| compound | space group | system | functional | remark | result |
|---|---|---|---|---|---|
| vacuum-separated HfO2 (111) slab containing 5 cation planes and constructed from the non-centrosymmetric orthorhombic structure (space group Pca2_1) | - | polar direction [001], 1×2 periodicity, OH⁻/H⁺ adsorbed on the positive/negative surface, 3 of each ion per 90 Å² cell | r2SCAN+rVV10 | not checked against measurements | distance between cation planes 1 and 2, counting from the positively polarised side 2.905 angstrom; distance between cation planes 2 and 3, counting from the positively polarised side 2.908 angstrom; distance between cation planes 3 and 4, counting from the positively polarised side 2.931 angstrom; distance between cation planes 4 and 5, counting from the positively polarised side 2.929 angstrom |
| gaseous HfOCl⁺ | - | cation of: chlorooxohafnium | ωB97M-V//ωB97X-D3(BJ) | - | multiplicity of the most stable spin state 1 |
| Ir(111) clean surface | - | reaction MoF6 → MoF5* + F* (dissociative adsorption), 1.02 nm² supercell | transition-state theory on rev-vdW-DF2//r2SCAN+rVV10 | r2SCAN+rVV10 missed its lab check on barriers; a lower path may exist; other bonds change too | log10 of the reaction rate per free site in s⁻¹ from the gas at 1 Torr and 100 °C 0.8; log10 of the reaction rate per free site in s⁻¹ from the gas at 1 Torr and 200 °C 0.8; log10 of the reaction rate per free site in s⁻¹ from the gas at 1 Torr and 300 °C 0.8; log10 of the reaction rate per free site in s⁻¹ from the gas at 1 Torr and 400 °C 0.8; log10 k (s⁻¹) for barrier crossing from the adsorbed state, 100 °C 6.1; log10 k (s⁻¹) for barrier crossing from the adsorbed state, 200 °C 7.3 |
| a single Cu adatom on bare InP(110) | - | - | HSE06+D3(BJ)//r2SCAN+rVV10 | the same calculation in r2SCAN+rVV10 missed its lab check on metal adatoms | adatom adsorption energy, E_ads = E(slab+atom) − E(slab) − E(atom) -2.173 eV |
| nitrogen substituting for oxygen in amorphous indium gallium zinc oxide (In:Ga:Zn = 1:4:1) | - | site: O, original coordination: 2 Ga (1.82, 1.83 Å) + 1 Zn (2.02 Å), Fermi level: CBM, reference states: ½N2 and ½O2 | HSE06 (relaxed in HSE06) | a learned potential made the glass; not checked against measurements, and a related check on crystals missed; one site in one model | E_f (q = 0) 4.32 eV; E_f (q = -1) 3.76 eV |
| adsorbed Al cluster of size n = 5 on Cu(100) | - | no reaction with the surface | r2SCAN+rVV10 | this method missed its lab check; a larger cell may hold a lower, longer shape | energy of the heaped or upright form less the flat-lying form 0.27 eV |
| reaction Pd(PF3)(g) + e⁻ → Pd⁻(g) + PF3(g) | - | - | PBE0-D3(BJ)//ωB97X-D3(BJ) | not checked against measurements | thermochemical threshold at 0 K 1.47 eV |
| Al at the Σ19 (116)[1-10] symmetric tilt grain boundary in bcc Mo | - | most stable site, one solute atom per 0.61 nm² | DFT (r2SCAN) | - | distance between the aluminum solute and its closest molybdenum neighbor 2.57 angstrom; Bader charge of the Al solute 1.18 e; Voronoi polyhedral volume of the Al solute atom 14.4 Å³ |
| amorphous In-Ga-Zn-O (In:Ga:Zn = 2:1:3) | - | O atom (bonded to 1 In, 2 Ga and 1 Zn; 3.35 Å from the defect) at interstitial H (charge +1; as a hydroxyl; nearest metals Zn at 2.5 Å, In at 2.7 Å, In at 2.7 Å, In at 2.7 Å and Zn at 2.9 Å) | DFT (r2SCAN) | not checked against measurements; a learned potential made the glass; includes a lasting rearrangement of the glass; without the cell's charged background, about 0.2 eV higher per unit of positive charge; with the core hole its sign may differ | initial-state O 1s core-level binding energy shift relative to the O average in the defect-free film 0.26 eV; O 1s binding energy shift in the initial-state approximation, relative to the same atom without the defect -0.02 eV |
| amorphous In-Ga-Zn-O (In:Ga:Zn = 4:2:3) | - | O atom (bonded to 3 In and 1 Zn at 2.02 to 2.25 Å), defect-free quenched configuration #4 | LAK on r2SCAN geometries | such values missed their lab check; a learned potential made the glass | ¹⁷O NMR quadrupolar coupling parameter C_Q 1.61 MHz |
| Ca2Zn3Sn6 | Cmcm, orthorhombic | r2SCAN cell and atomic positions, with b > a > c | hybrid DFT (HSE06) | - | Sharvin conductance per unit area through the (111) plane 0.249 ×10¹⁵ S/m² |
| SiH2I(ads) → SiH2(ads) + I(ads) on Si-terminated RhSi(011) (MnP type, axes b < a < c) | - | - | rev-vdW-DF2 | this method missed its lab check | E_TS − E_IS, with the adsorbed reactant as initial state 0.10 eV |
| Mo in place of one N atom in the top plane of the TiN(100) surface | - | structural relaxation displaces molybdenum from the site | BEEF-vdW on rescaled rev-vdW-DF2 geometries | the same calculation in rev-vdW-DF2 missed its lab check on pure metals | substitution energy (Mo taken from solid Mo, N returned to gaseous NH3 minus 3/2 H2) 4.76 eV; ΔE_seg (this site minus the equivalent site at 4.3 Å depth) -4.75 eV |
| In-doped m-HfO2 (P21/c), 18.8 cat% In, with 4.69% compensating O vacancies | - | no applied stress, one SQS realization with cell contents Hf26In6O61 | DFT (PBEsol) | not checked against measurements | ΔE relative to the polar Pca2_1 phase -49.8 meV per formula unit |
| OH-terminated amorphous SiO2 (4.1 OH nm⁻²) | - | reaction [CHO2]* + HfCp(NMe2)3 → NMe2* + [CHO2]Hf(C5H5)(NMe2)2 (HfCp(NMe2)3 = (cyclopentadienyl)tris(dimethylamido)hafnium) at a full inhibitor layer of HCOOH (bound by HCOOH + OH* → CHO2* + H2O; 4.1 per nm²), less one molecule per cell,, 10 Pa gas pressure, 1.45 nm² cell | transition-state theory on HSE06-D3(BJ)//r2SCAN+rVV10 | not checked against measurements; from a constrained structure, not a true saddle; one patch of a glass that a learned potential made; the slab has a lower form; with estimated vibrations | log10 k_fwd (k_fwd in s⁻¹, adsorbed reactant) at 250 °C 1.4 |
| amorphous In-Ga-Zn oxide (In:Ga:Zn = 5:1:6) | - | O atom (bonded to 1 In and 3 Zn; 3.91 Å from the defect) at an O vacancy holding one H (charge +1; as H on metal; the missing O was bonded to 2 In and 2 Zn; nearest metals Zn at 2.2 Å, In at 2.2 Å, Zn at 2.6 Å, Zn at 2.6 Å and In at 2.7 Å) | HSE06 on r2SCAN geometries | such values missed their lab check; a learned potential made the glass | ¹⁷O NMR quadrupolar coupling parameter C_Q 2.88 MHz |